Formula & Case & Method & Remark & Result \\
\hline
p(2×2)-reconstructed Si(100) slab (initially adsorbate-free, tilted dimers) with HBr added at an areal density of 1.7 nm⁻² & recoil ejection of SiBr from the surface, individual trajectory after a 18.89 eV surface-normal kick toward the vacuum on SiBr as a whole, linked to the slab by 3 Si–Si bonds, its Si located 2.08 Å below the uppermost atom, 1.18 nm² cell at 0 K & r2SCAN molecular dynamics & - & increase in potential energy at t = 72.46 fs 8.19 eV; increase in potential energy at t = 84.42 fs 8.91 eV; increase in potential energy at t = 96.98 fs 9.47 eV; increase in potential energy at t = 110.08 fs 9.80 eV; increase in potential energy at t = 123.28 fs 9.89 eV \\
amino-functionalized m-HfO2(001) with bridging NH2 at 3.8 per nm² and bridging OH at 3.8 per nm² & recoil ejection of O from the surface, 11.03 eV O recoil perpendicular to and away from the surface, site 1.25 Å below the outermost atom, 2 O–Hf surface bonds, cell area 1.06 nm², 0 K, one run & r2SCAN molecular dynamics & - & increase in potential energy at t = 4.78 fs 1.61 eV; increase in potential energy at t = 10.22 fs 4.36 eV; increase in potential energy at t = 15.69 fs 6.21 eV; increase in potential energy at t = 23.75 fs 7.69 eV; increase in potential energy at t = 32.74 fs 8.50 eV; increase in potential energy at t = 43.24 fs 8.88 eV \\
ZrO2(-111) (monoclinic, fluorinated, 18.0 F/nm²) & recoil ejection of ZrF from the surface, one trajectory at a recoil energy of 17.5 eV, collective outward-normal kick to ZrF including bridging ligands, 3 Zr-O, 3 Zr-F and 1 F-Zr surface bonds, Zr 2.30 Å below the highest atom, 1.33 nm² cell, 0 K & r2SCAN molecular dynamics & may be off, as the trajectory didn't conserve energy well & increase in potential energy at t = 94.34 fs 8.93 eV; increase in potential energy at t = 121.93 fs 10.24 eV; increase in potential energy at t = 156.41 fs 10.23 eV; increase in potential energy at t = 216.1 fs 10.27 eV; increase in potential energy at t = 278.72 fs 10.61 eV; increase in potential energy at t = 326.72 fs 10.53 eV \\
reconstructed a-SiO2 surface with OH, further modified with 4.1 HF per nm² & recoil ejection of SiF2(OH) from the surface, 15.33 eV of recoil energy imparted along the outward normal to the entire SiF2(OH) moiety, attached via 1 Si–O bond with its Si lying 2.76 Å beneath the topmost atom, 1.45 nm² simulation cell, 0 K, single run & r2SCAN molecular dynamics & a learned potential made the glass & increase in potential energy at t = 8.8 fs 1.72 eV; increase in potential energy at t = 19.3 fs 3.73 eV; increase in potential energy at t = 29.8 fs 5.42 eV; increase in potential energy at t = 43.3 fs 7.38 eV; increase in potential energy at t = 59.8 fs 8.97 eV; increase in potential energy at t = 85.3 fs 11.01 eV \\
zinc-blende ZnS(110), with one H2S for each top Zn, a third of them split into SH and H & recoil ejection of H2S from the surface, 0.8605 eV of recoil energy imparted along the outward normal to the entire H2S moiety, attached via 1 S–Zn bond with its S lying 0.76 Å beneath the topmost atom, 1.22 nm² simulation cell, 0 K, single run & r2SCAN molecular dynamics & - & increase in potential energy at t = 24.99 fs 0.19 eV; increase in potential energy at t = 53.59 fs 0.43 eV; increase in potential energy at t = 90.99 fs 0.58 eV; increase in potential energy at t = 137.19 fs 0.60 eV; increase in potential energy at t = 194.39 fs 0.69 eV \\
initially bare TiN(111), ending in Ti, then modified (N replaced by 3 Cl: 1.1 per nm²) & recoil ejection of Cl from the surface, kick along the outward normal to the Cl atom, which has 3 Cl-Ti bonds to the surface and is outermost, 0.93 nm² cell at 0 K, one trajectory after a recoil of 5.44 eV & r2SCAN molecular dynamics & - & increase in potential energy at t = 9.78 fs 0.74 eV; increase in potential energy at t = 21.14 fs 1.93 eV; increase in potential energy at t = 34.5 fs 2.92 eV; increase in potential energy at t = 47.62 fs 3.57 eV; increase in potential energy at t = 64.46 fs 4.10 eV; increase in potential energy at t = 86.91 fs 4.40 eV \\
half-monolayer O on Mo(110), (2×1) structure with O in threefold-coordinated hollow sites & one impact of a neutral 25 eV Xe atom, normal impact, aimed 0.1 Å from the top Mo atom, perpendicular distances of the path 1.77 Å to O 1.1 Å above the top and 1.78 Å to O 1.1 Å above the top, slab temperature 0 K, depth zero at the host's highest atom, positive into the slab, negative above & r2SCAN molecular dynamics & one trajectory, not a mean & increase in potential energy at t = 1.3 fs -0.05 eV; increase in potential energy at t = 11.6 fs -0.01 eV; increase in potential energy at t = 22.3 fs 0.45 eV; increase in potential energy at t = 33.3 fs 2.24 eV; increase in potential energy at t = 45.2 fs 8.66 eV; increase in potential energy at t = 51 fs 13.00 eV \\
Si0.5Ge0.5(100)-(2×1), with one H on each dimer atom, then modified (H replaced by F: 0.8 per nm²) & recoil ejection of SiF from the surface, kick along the outward normal to the group SiF as a whole, which has 2 Si-Si and 1 Si-Ge bonds to the surface and whose Si lies 1.57 Å below the highest atom, 1.22 nm² cell at 0 K, one trajectory after a recoil of 8.598 eV & r2SCAN molecular dynamics & - & increase in potential energy at t = 8.8 fs 0.93 eV; increase in potential energy at t = 19.3 fs 2.92 eV; increase in potential energy at t = 29.8 fs 4.39 eV; increase in potential energy at t = 44.8 fs 5.30 eV; increase in potential energy at t = 59.8 fs 5.53 eV; increase in potential energy at t = 77.8 fs 6.00 eV \\